Simulation summary

When ordered Ge₀.₇₅Si₀.₂₅ (P6̄m2) (under uniaxial strain of -1% in the [0001] direction) is calculated with GFN1-xTB (tight binding), the energy relative to the unstrained cell is 0.887 meV/atom and the uniaxial stress, positive in tension is -1.199 GPa.

We ran HSE03 on stannite HgCu₂GeS₄ ((001)-plane biaxial strain: +0.75%) and found that its calculated band gap is 0.84 eV. In the lab, unstrained HgCu2GeS4 (high-temperature orthorhombic, Pmn21) shows a band gap of 1.6 eV.

When potassium tantalum niobium oxide (K₂TaNbO₆) (P4/mmm) (uniaxial strain ∥ [100]: +4.5%, transverse dimensions constant) is calculated with PET-OMat-S (machine-learned potential), the lowest optical phonon at the zone centre (negative if imaginary) is -359.8 cm⁻¹.

We ran DFT-PBEsol on gallium germanide (GaGe) (P6₃/mmc) (same cell size and shape as SnGe) (remark: doubtful: it relaxed to a cell whose proportions differ from the given one's by over 8%) and found that its density of states within about 0.2 eV of the Fermi level is 0.655 states/eV per atom and its mean Fermi velocity is 7.967 10⁵ m/s.